We ran TASK on r2SCAN+rVV10 geometries on Br-substituted 2H-WSe2 (P63/mmc, 2.08% of Se replaced, N_Br = 6.7×10²⁰ cm⁻³) (bulk layered material, ordered neutral dopants, lattice constants fixed at pristine r2SCAN+rVV10 values, SOC neglected) (remark: not checked against measurements) and found that its shift of the valence band maximum on doping, referenced to the host atomic cores is -0.029 eV, its remaining spectral weight at the top of the valence band is 99 %, its projection of the VBM state onto Br is 0.2 %, its minority-minus-majority spin splitting of the valence band maximum (VBM) is 0.012 eV, its CBM energy of the doped crystal relative to the pristine CBM, after alignment at the host cores is -0.077 eV and its band-unfolding weight of the CBM state is 91 %.

We ran rev-vdW-DF2 on the reaction TiCl3* → TiCl2* + Cl* on Si/Ti-terminated Ti5Si3(0001) (remark: this method missed its lab check; the program warned about an electronic state) and found that its forward activation barrier from the adsorbed reactant is 0.37 eV.

When Nb on Zr's site next to interstitial H in monoclinic ZrO2 (P21/c) (charge -1, spin 1/2, about C1 symmetry) is calculated with DD-PBE0 on HSE06 geometries, the combined contribution of all hydrogen atoms to the net spin magnetisation is 0.00 electrons, the combined contribution of all niobium atoms to the net spin magnetisation is 0.78 electrons, the combined contribution of all oxygen atoms to the net spin magnetisation is 0.18 electrons and the combined contribution of all zirconium atoms to the net spin magnetisation is 0.05 electrons.

We ran r2SCAN+rVV10 on one He atom in a-Sc2O3 (most stable location in one simulation box, center-to-nearest-atom distance in undisturbed glass: 2.19 Å, shortest contact: He···O 2.31 Å) (remark: not checked against measurements; a learned potential made the glass) and found that its energy of solution from the gas phase (negative if energetically favourable) is 0.61 eV and its vibrational zero-point contribution to the solution energy E_sol is 0.08 eV.

When Cl interstitial migration in MoN (Pnma) (at the highest saddle along [010] from the kick-out minimum (Cl in the N site), Cl with 4 Mo and 4 N nearest neighbours, displaced Mo host atoms) is calculated with r2SCAN meta-GGA, the vibrational quantum of Cl for the lower of two modes orthogonal to the reaction coordinate (rigid host) is 30 meV and the energy ħω of the higher of the two Cl modes transverse to the diffusion path (frozen lattice) is 82 meV.

When the reaction Al(CH3)3I* → Al(CH3)2I* + CH3* on Mo(111) is calculated with r2SCAN+rVV10//rev-vdW-DF2 (remark: the same calculation in rev-vdW-DF2 missed its lab check; only an estimate, as no saddle converged; further bonds break past the saddle; the top lies below the separated reactants or products), the forward activation barrier from the adsorbed reactant is -0.04 eV.

When the breaking of the Y-O bond in a cluster model of Y2O3, YF2(H2O)-OY(OH)2(H2O), on reaction with H3PO4 in the aqueous phase (3 extra explicit H2O, [etchant] = 1 M, incoming ligand coordinates to the metal first) is calculated with LC-ωPBE-D3(BJ)/SMD//B3LYP-D4 (remark: this method missed its lab check; includes the metal's uptake of water; the metal may hold too few waters; forms with a further bridge, which can be much lower, were left out), the Gibbs free energy of association of the separated reactants into the reactant complex at 25 °C is -140.6 kJ mol⁻¹, the ΔG of TS1 for Y-O bond formation at 25 °C with respect to the separate reactants is -135.6 kJ mol⁻¹, the G(first intermediate) − G(separated reactants) at 25 °C (intermediate with the bond intact and a new non-water group on the metal) is -172.5 kJ mol⁻¹, the Gibbs energy of the Y–O bond-forming transition state (TS2) at 25 °C measured from the reactants at infinite separation is -156.6 kJ mol⁻¹, the ΔG of the second intermediate vs. separated reactants (bond intact, new ligand other than H2O on the metal, 25 °C) is -175.7 kJ mol⁻¹ and the product-complex free energy at 25 °C, referenced to the free reactants is -141.7 kJ mol⁻¹.

We ran PBEsol on HSE06 geometries on an As–Sn defect pair (As(Ga)–Sn(Ga)) in ZB GaAs (charge 0, spin 1/2, about Cs symmetry, nucleus: As with 3 Ga at 2.43 to 2.45 Å and 1 As at 2.51 Å, 2.51 Å from the atom with the most spin, mean of 2 alike) and found that its CQ(⁷⁵As) is 53.6 MHz and its Voronoi spin population of the atom is 0.072 electrons.

When one impact of a neutral 50 eV Ar atom on Br-terminated Si(100)-(2×1) (one Br per dimer atom) (along the normal, straight-in line passing 0.93 Å from Br (z = +2.1 Å) and 0.70 Å from Si (z = 0), z from the top, slab at 0 K, depth convention positive below the host's highest atom) is calculated with r2SCAN molecular dynamics (remark: one trajectory, not a mean), the potential energy gained by the system at time 24.2 fs is 14.16 eV, the potential energy gained by the system at time 30.1 fs is 3.24 eV, the potential energy gained by the system at time 47.4 fs is 10.81 eV, the potential energy gained by the system at time 105.5 fs is 24.69 eV, the potential energy gained by the system at time 183.4 fs is 29.61 eV and the potential energy gained by the system at time 255.1 fs is 24.68 eV.

When the reaction NbBr5* + Si* → NbBr4* + SiBr* on Si-terminated NbSi2(10-12) precovered with 13.7 Si per nm² (1.53 nm² cell) is calculated with rev-vdW-DF2 (remark: this method missed its lab check on clean surfaces' barriers; the layer has a lower arrangement that the search missed; the surface itself rearranges), the transition-state energy relative to that on the clean surface, both referenced to the gas phase is 1.48 eV.

We ran r2SCAN meta-GGA on W on Ge's site in rutile GeO2 (P42/mnm) (net spin 1 μB at charge +1 and 2 μB at charge 0) (remark: one charge would lose its carrier to a band) and found that its mass-weighted lattice relaxation ΔQ between the +1 and 0 charge states is 0.81 amu^½ Å and its ΔR_max between charge states +1 and 0 is 0.05 Å.

When a C–H defect pair (C(O)–H(i)) in o-HfO2 (Pca21) (q = 0, S = 1/2, 3-fold coordinated O site with a mean Hf–O distance of 2.10 Å, approximate C1 symmetry) is calculated with DD-PBE0 on HSE06 geometries (remark: this charge is never the stable one; the electron may be partly the host's own), the combined contribution of all carbon atoms to the net spin magnetisation is 0.65 electrons, the combined contribution of all hydrogen atoms to the net spin magnetisation is 0.06 electrons, the combined contribution of all hafnium atoms to the net spin magnetisation is 0.11 electrons and the combined contribution of all oxygen atoms to the net spin magnetisation is 0.18 electrons.

When the reaction B-N + HCl → B-Cl + H-N of one molecule with one B-N bond in sp²-bonded amorphous BN (single representative site, r(B–N) = 1.46 Å, 3 N on the target B, 3 B on the leaving N, angles to the bond 121°/129°, before the molecule is introduced) is calculated with r2SCAN+rVV10 (remark: the glass is a bond-switching model), the QTAIM charge of the attacked B center is 2.26 e and the q_Bader(leaving N) is -2.27 e.

We ran r2SCAN+rVV10 on Zn and Ge co-doped wurtzite GaN (12.5% and 12.5% of cation sites, respectively) (relaxed lattice parameters and positions (zero stress), one Ga36Zn6Ge6N48 SQS, no configurational averaging) and found that its cell volume divided by the number of cation sites is 22.70 Å³, its axial ratio is 1.630 and its internal parameter u averaged over the cell is 0.3766.

When a Ge–Mg defect pair (Ge(Si)–Mg(Si)) in 4H-SiC (first defect on the hexagonal (h) and second on the cubic (k) Si site, net magnetic moment 2 μB when the charge is 0 and 1 μB when it is -1) is calculated with DD-r2SCAN (remark: the pair isn't bound at some charges), the mass-weighted lattice relaxation ΔQ between the 0 and -1 charge states is 0.74 amu^½ Å and the ΔR_max between charge states 0 and -1 is 0.07 Å.

When the reactant complex of the gas-phase protolysis Rh(Me-amd)(CO)2 + HBr → RhBr(CO)2 + HMe-amd (singlet; HMe-amd: N,N'-dimethylacetamidine, Me-amd: N,N'-dimethylacetamidinate) is calculated with ωB97X-D3(BJ), the Rh–N distance (bond broken in the reaction) is 2.06 Å, the Rh-N MBO (bond broken on reaction) is 1.03, the H–Br distance (bond broken in the reaction) is 1.48 Å, the H-Br MBO (bond broken on reaction) is 0.81, the Rh–Br distance (bond formed in the reaction) is 3.49 Å and the Mayer bond order of the Rh–Br bond formed in the reaction is 0.13.